Simulation summary

r2SCAN+rVV10 run on RhTeBr [C2/m, no. 12] finished: theoretical energy gap = 0.76 eV
phonons alone in PBEsol, at 300 K run on BiY2Po [R-3m, no. 166] finished: 300 K mean free path of conduction electrons = 6.7 nm
r2SCAN+rVV10 run on TiLiTe2 [P-3m1, no. 164] finished: formation energy from the elements = -0.98 eV/atom
vdW-DF3-opt2 run on IrTeI [C2/m, no. 12] finished: magnetization M = 0.00 μ_B/atom
r2SCAN run on ZnNdSbO [P4/nmm, no. 129] finished: density = 6.94 g cm⁻³, energy relative to the most stable decomposition products = -47 meV/atom
HSE06, on the structure from r2SCAN, of the electrons alone, at long wavelengths run on ZnBeSe4C4N4 [P2_1, no. 4] finished: n_HSE06 = 1.730, HSE06 birefringence = 0.307
r2SCAN+rVV10 run on Ca3LiSiCl3 [Pm-3m, no. 221] finished: magnetization M = 0.00 μ_B/atom
HSE06 run on CaP2O6 [C2/c] finished: theoretical smallest direct gap = 7.81 eV
r2SCAN+rVV10 run on ZrHfSeS5 [Pm, no. 6] (remark: or more) finished: effective electron mass m_n* in the direction of largest mass = 50 mₑ
r2SCAN run on ScP3O8F2 [P1] finished: bulk modulus of elasticity = 35 GPa, G-modulus = 22 GPa, Young's modulus (Y) = 54 GPa
r2SCAN run on Zr2ScN [P6_3/mmc, no. 194] finished: density = 5.43 g cm⁻³, energy of cohesion = 6.01 eV/atom, DOS(E_F) = 0.958 per eV per atom
linear response in r2SCAN run on ZnRu2Nb [Fm-3m, no. 225] finished: r2SCAN electron-phonon coupling strength = 0.49